H-covered Si(001)-2×1, strained by +3.0% in its plane, reaction SiCl2(g) + H* → SiHCl2* (insertion in a surface bond) at a surface Si atom, 2.51 nm² cell by transition-state theory on ωB97M-V//r2SCAN+rVV10 with a CCSD(T) cluster correction (remark: not checked against measurements) → log10 of the rate constant in s⁻¹ from the adsorbed state at 800 °C 8.8, log10 of the rate constant in s⁻¹ from the adsorbed state at 1000 °C 9.3
amorphous SiO2 with 4.1 OH per nm², etch step (*O)SiCl3 + HCl(g) + H2O(g) → *OH + H2O(g) + SiCl4(g) (HCl breaking the last Si-O back bond, with H2O as the proton's relay; once the site has reacted with 2 HCl), at the Si that starts bonded to O at 1.61, Cl at 2.01, Cl at 2.03 and Cl at 2.04 Å, whose 1.61 Å bond breaks, 1.45 nm² cell by transition-state theory on r2SCAN+rVV10 (remark: this method missed its lab check on barriers; a proton is already shared or passed in the adsorbed state; one patch of a glass that a learned potential made; one site of one small amorphous model; the products lie above the transition state; the surface is metastable, as it has a lower form) → log10 of the rate constant in s⁻¹ for reaction from the adsorbed state at 25 °C -10.8, log10 of the rate constant in s⁻¹ for reaction from the adsorbed state at 250 °C -1.0, log10 of the rate constant in s⁻¹ for reaction from the adsorbed state at 600 °C 4.3
otherwise bare Si(001)-2×1 with a single-atomic-layer Ge termination, reaction SiH2Cl* → SiHCl* + H* (decomposition of an adsorbed fragment; the group's H moves to a surface Ge atom that is three or more bonds from its site, and its Si atom bonds to a surface Ge atom that is three or more bonds from its site) at the two atoms of one dimer (Ge-SiH2Cl and Ge-Cl), cell cross-section 2.36 nm² parallel to the surface by transition-state theory on RPBE//r2SCAN+rVV10 (remark: r2SCAN+rVV10 missed its lab check on barriers; a lower path may exist; a state with two lone dangling bonds may have a lower, spin-polarized form) → log₁₀ of the first-order rate constant for barrier crossing at 400 °C, in s⁻¹ -5.4, log₁₀ of the first-order rate constant for barrier crossing at 600 °C, in s⁻¹ -1.4, log₁₀ of the first-order rate constant for barrier crossing at 800 °C, in s⁻¹ 1.1, log₁₀ of the first-order rate constant for barrier crossing at 1000 °C, in s⁻¹ 2.9
Ge(100)-(2×1), with one SH and one H on each dimer, and every SH on the same side of the row, reaction S-H* + MoO2Cl2 → S-MoO2Cl* + HCl (first ligand exchange), 1.28 nm² cell by transition-state theory on HSE06-D3(BJ)//r2SCAN+rVV10 (remark: r2SCAN+rVV10 missed its lab check on barriers) → log10 of the rate constant in s⁻¹ from the adsorbed state at 300 °C 6.7, log10 of the rate constant in s⁻¹ from the adsorbed state at 400 °C 7.5
hydroxylated (0001) surface of α-Al2O3 with a bridging OH density of 15.3 nm⁻², reaction O-SiMe2(NMe2)* + H2O → O-SiMe2(OH)* + HNMe2 (co-reactant's ligand exchange; following O-H* + SiMe2(NMe2)2 → O-SiMe2(NMe2)* + HNMe2; the grafted Si is bonded to one O of the surface), cell cross-section 1.37 nm² parallel to the surface by transition-state theory on r2SCAN+rVV10 (remark: this method missed its lab check on barriers) → log10 of the rate constant in s⁻¹ from the adsorbed state at 300 °C -2.5, log10 of the rate constant in s⁻¹ from the adsorbed state at 400 °C -0.4
a-Si3N4 with 4.3 NH2/nm² and 4.3 NH/nm², etch step (*N)3Si(NH2) + HF(g) + H2O(g) → (*N)2SiF(NH2) + *NH + H2O(g) (HF breaking the Si-N back bond, with H2O as the proton's relay), at the Si atom initially coordinated to four N atoms at 1.73, 1.73, 1.79 and 1.79 Å, breaking the 1.79 Å bond, 1.16 nm² supercell by transition-state theory on RPBE//r2SCAN+rVV10 (remark: r2SCAN+rVV10 missed its lab check on barriers; a higher saddle may lie on the way; a lower path may exist; its edge-sharing tetrahedra may be unusually reactive; one patch of a glass that a learned potential made; one site of one small amorphous model; the surface is metastable, as it has a lower form) → log10 of the rate constant in s⁻¹ for reaction from the adsorbed state at 25 °C -11.2, log10 of the rate constant in s⁻¹ for reaction from the adsorbed state at 250 °C -0.7, log10 of the rate constant in s⁻¹ for reaction from the adsorbed state at 600 °C 5.0
H-covered 4H-SiC(0001) with bilayer steps, reaction H* + H* → H2(g) (recombinative desorption) at an atom of a step's edge and a top atom bonded to it (C-H and Si-H), 2.62 nm² cell by transition-state theory on RPBE//r2SCAN+rVV10 (remark: r2SCAN+rVV10 missed its lab check on barriers) → log₁₀ of the first-order rate constant for barrier crossing at 1100 °C, in s⁻¹ 1.8, log₁₀ of the first-order rate constant for barrier crossing at 1350 °C, in s⁻¹ 3.6, log₁₀ of the first-order rate constant for barrier crossing at 1600 °C, in s⁻¹ 5.0